Calculated properties

monoclinic P21/c ZrO$_{2}$ co-doped with Ga (6.25%) and V (6.25%) on the cation sublattice, stress-free, one quasi-random Zr28Ga2V2O64 cell
functional: r2SCAN+rVV10
monoclinic angle: 98.3 degrees
volume per cation site: 34.76 Å³

H$_{3}$O⁺-assisted cleavage of the Si–N bond by HF in water for the Si(CH$_{3}$)$_{2}$(NH$_{2}$)-NHSiH$_{3}$ cluster model of SiCN, 3 further explicit waters, etchant at 1 mol/L, its parts already together, associative path
functional: ωB97M-V/SMD//B3LYP-D4
remark: this method missed its lab check
electronic energy of the reactant complex relative to the separated reactants: -113.7 kJ/mol
electronic energy of the first transition state relative to the separated reactants (Si-F forms and H transfer): -93.5 kJ/mol
electronic energy of the first intermediate relative to the separated reactants (adduct): -125.2 kJ/mol
electronic energy of the second transition state relative to the separated reactants (H transfer): -120.7 kJ/mol
electronic energy of the second intermediate relative to the separated reactants (adduct): -154.2 kJ/mol
electronic energy of the third transition state relative to the separated reactants (Si-N breaks): -132.4 kJ/mol

YPdZn [Pnma, no. 62], axes b < a < c
functional: r2SCAN meta-GGA
lattice constant a: 6.968 Å
lattice constant b: 4.144 Å
lattice constant c: 8.064 Å

Si(111):H (one H per top-layer Si), reaction Si-H* + InMe3 → Si-InMe2* + CH4 (ligand exchange on a hydrogen-ended surface), 1.15 nm² cell
functional: HSE06-D3(BJ)//r2SCAN+rVV10 with a ωB97M-V cluster correction
remark: not checked against measurements
activation barrier (from the adsorbed state): 1.43 eV
transition-state energy (relative to the separated reactants): 0.93 eV
reverse barrier (from the adsorbed products): 2.36 eV
overall barrier (largest rise from any state to a later one, desorption included): 1.43 eV

single tungsten adatom at a close-packed step of Ag(100)
functional: DFT (PBEsol)
remark: the same calculation in r2SCAN+rVV10 missed its lab check on barriers; the adatom is metastable, as it's lower once it enters or rearranges the surface
hopping barrier on the upper terrace: 0.402 eV
hopping barrier along the step's foot: 0.518 eV
barrier for descending the step by a hop, from its upper edge: 1.116 eV
Ehrlich-Schwoebel barrier by a hop (descent saddle less terrace saddle): 0.788 eV
barrier for descending the step by exchange, from its upper edge: 0.298 eV
Ehrlich-Schwoebel barrier by exchange (descent saddle less terrace saddle): -0.030 eV

SiHI adsorbed on CsCl-type RuSi(110) with Ru/Si termination
functional: rev-vdW-DF2
shortest bond from adsorbate Si to surface Ru: 2.43 Å
shortest bond from adsorbate Si to surface Si: 2.87 Å
Si-H bond length within the adsorbate: 1.50 Å
Si-I bond length within the adsorbate: 2.52 Å

wurtzite gallium nitride, Pt in an interstitial position, charge +2, atom: N with 1 Pt at 1.81 Å and 2 Ga at 1.89 to 1.97 Å, 1.8 Å from the defect
functional: r2SCAN meta-GGA
Bader charge of N (ground state): -1.05 e

calcium- and silicon-codoped wurtzite AlN, with 16.7% and 16.7% of cation sites occupied, respectively, (0001) film at -2% biaxial strain, one quasi-random Al32Ca8Si8N48 cell
functional: r2SCAN meta-GGA
remark: the same calculation in r2SCAN+rVV10 missed its lab check; functionals disagree widely
electromechanical coupling kt²: 0.3 %

atomic H adsorbed on bare Au(111), coverage 0.86 per nm²
functional: RPBE
remark: the same calculation in r2SCAN+rVV10 missed its lab check; the real surface's reconstruction is left out
adsorption energy (negative if bound): -2.03 eV
adsorption energy (against half a free H2 molecule): 0.26 eV

interstitial Cl in amorphous InGaZnO4, at a site where it rests at charge -1 as a chloride ion, with Cl bonded to Zn at 2.39 Å, In at 2.70 Å, Zn at 2.71 Å, In at 2.83 Å, Fermi level at the conduction band minimum, against ½Cl2
functional: DD-PBE0
remark: a learned potential made the glass; not checked against measurements; one site in one model; includes a lasting rearrangement of the glass
formation energy (charge -1): -1.27 eV

Fe on Se's site in free-standing monolayer 2H-WSe2
functional: HSE06 hybrid DFT
remark: such values missed their lab check
transition level above valence band (+1/0): 0.68 eV
transition level below conduction band (+1/0): 1.40 eV
transition level relative to the vacuum level (+1/0): -4.80 eV
transition level above valence band (0/-1): 1.66 eV
transition level below conduction band (0/-1): 0.41 eV
transition level relative to the vacuum level (0/-1): -3.81 eV

the aqueous cleavage of the Si-N bond of Si(NH2)3-NHSiH3 (a cluster model of silicon nitride) by water (helped by H3PO4), 3 further explicit waters, etchant at 1 mol/L, an alternative to the lowest path found, associative path
functional: ωB97M-V/SMD//B3LYP-D4
remark: this method missed its lab check; ωB97M-V's Si-N barriers are far below those from measured etch rates
Gibbs energy barrier at 25 °C (largest rise from the reactants or any minimum reached first): 82.5 kJ/mol

amorphous-phase Ta$_{2}$O$_{5}$, reaction Ta-O + NH3 → Ta-NH2 + H-O of one molecule with one Ta-O bond, at one 2.13 Å bond picked as typical, with the attacked Ta bonded to 6 O, and the leaving O to 3 Ta at angles of 98° and 147° to the bond
functional: r2SCAN+rVV10
remark: this method missed its lab check on reaction energies; a learned potential made the glass; other bonds change too; the search is unsure in glasses with a metal; the attacked bond doesn't fully break
reaction energy (from the free gas and the empty glass, negative if favourable): 1.08 eV

monoclinic hafnium oxide, Cu in an interstitial position complexed with Si substituting for Hf, charge -1, C1 symmetry, local vibrational mode: the 2nd highest of 2, mainly a stretch of O-Si
functional: RPBE at r2SCAN's lattice
remark: its lab check passed, but had no case like this; may lie within the host's longitudinal optical band
harmonic wavenumber: 816 cm-1

ZrRhGe [Pnma], r2SCAN structure, axes b < a < c
functional: r2SCAN meta-GGA
product ρλ of resistivity and mean free path (constant mean free path, along a): 23.4 ×10⁻¹⁶ Ω m²
product ρλ of resistivity and mean free path (constant mean free path, along b): 15.2 ×10⁻¹⁶ Ω m²
product ρλ of resistivity and mean free path (constant mean free path, along c): 14.8 ×10⁻¹⁶ Ω m²
product ρλ of resistivity and mean free path (constant mean free path, from the conductivity's mean over directions): 17.0 ×10⁻¹⁶ Ω m²

hydrogen interstitial close to the amorphous Al$_{2}$O$_{3}$/amorphous InGaZn$_{4}$O$_{7}$ interface, 4.0 Å into the amorphous Al2O3 from interface 1, bonded to 1 O at charge +1, bonded to 2 Al at charge -1
functional: TASK
remark: one site in one model; one charge is only metastable; the same calculation in HSE06 missed its lab check
transition level above valence band of amorphous InGaZn4O7 (+1/-1): 2.95 eV